Simulation summary

r2SCAN predicts that Ag$_7$SeF$_5$ in Cmcm, No. 63 has an average volume per atom of 15.3 Å3/atom.
r2SCAN gives NiPt$_2$Cu$_2$ in C2/m, No. 12 an average volume per atom of 13.0 Å3/atom.
r2SCAN gives Mg$_2$Ni$_3$Ga in R$\bar{3}$m, No. 166 an average volume per atom of 13.5 Å3/atom.
r²SCAN+rVV10 gives CaIn2Se4 in Cmcm an average volume per atom of 24.6 Å3/atom.
r²SCAN+rVV10 gives ScH2I3 in P63/mmc an average volume per atom of 33.2 Å3/atom.
r2SCAN predicts that CaCo$_3$Ge$_2$ in P6/mmm, No. 191 has an average volume per atom of 14.8 Å3/atom.
r2SCAN gives Ba$_2$Mg$_{16}$In in R3m, No. 160 an average volume per atom of 26.4 Å3/atom.
r2SCAN gives TaZnAl$_2$ in I4/mmm, No. 139 an average volume per atom of 15.6 Å3/atom.
r2SCAN gives Pt$_3$Cu$_8$ in C2/m, No. 12 an average volume per atom of 12.6 Å3/atom.
r2SCAN predicts that RbLiSeF$_6$ in P312, No. 149 has an average volume per atom of 16.6 Å3/atom.
r2SCAN predicts that InSe$_2$O$_5$F in C222$_1$, No. 20 has an average volume per atom of 14.8 Å3/atom.
r2SCAN predicts that BiNiSe in Pmn2$_1$, No. 31 has an average volume per atom of 20.8 Å3/atom.
r²SCAN+rVV10 gives PaI$_5$Br in Imm2, No. 44 an average volume per atom of 47.5 Å3/atom.
r2SCAN predicts that LuB$_{12}$H$_{12}$ in C2/c, No. 15 has an average volume per atom of 10.0 Å3/atom.
r2SCAN gives LaPd$_4$In$_6$ in P$\bar{6}$m2, No. 187 an average volume per atom of 20.9 Å3/atom.
r2SCAN predicts that Zr$_2$Pd$_2$Al in C2/c, No. 15 has an average volume per atom of 18.1 Å3/atom.
r2SCAN predicts that MnV3Se6 in R3 has an average volume per atom of 20.4 Å3/atom.
r2SCAN predicts that HoNiAl in P$\bar{6}$2m, No. 189 has an average volume per atom of 17.6 Å3/atom.
r²SCAN+U predicts that MnNb4O12 in P1 has an average volume per atom of 12.5 Å3/atom.
r²SCAN+U predicts that CaNiCoO(PO$_4$)$_2$ in Pm, No. 6 has an average volume per atom of 11.7 Å3/atom.
r²SCAN+rVV10 predicts that Sr$_{11}$InP$_9$ in Iba2, No. 45 has an average volume per atom of 27.1 Å3/atom.
r2SCAN gives Co$_4$AlGe in Pmc2$_1$, No. 26 an average volume per atom of 11.5 Å3/atom.
r2SCAN predicts that La2MgRh2 in Immm has an average volume per atom of 23.1 Å3/atom.
r²SCAN+rVV10 predicts that PtSeBr$_2$ in P$\bar{1}$, No. 2 has an average volume per atom of 25.6 Å3/atom.